DFT results

DFT (r2SCAN) predicts that As$_{4}$Ga$_{3}$In$_{2}$Sb (R3m) (-2% biaxial strain in the (0001) plane) has an E(ε) − E(0) of 8.733 meV per atom and a mean biaxial stress (tension positive) of -2.734 GPa.
rev-vdW-DF2 gives Hf2Ge (I4/mcm) (+4.5% uniaxial strain along [100], other dimensions held) an E(ε) − E(0) of 28.14 meV per atom and an applied uniaxial stress (σ > 0 for tension) of 10.08 GPa.